First-principles data

the reaction AlH3(N(CH3)3)* → AlH3* + N(CH3)3* on Rh(111) precovered with 1.3 hfac per nm² (1.57 nm² cell, hfac: hexafluoroacetylacetonate) was studied in harmonic transition-state theory on RPBE//rev-vdW-DF2 (remark: it may split as it lands; only an estimate, as no saddle converged; may be too fast, as any rise to the separated fragments isn't counted), where its log10(k1/s⁻¹), forward step, T = 200 °C equals -13.6, its log10(k1/s⁻¹), forward step, T = 300 °C equals -8.7 and its log10(k1/s⁻¹), forward step, T = 400 °C equals -5.2.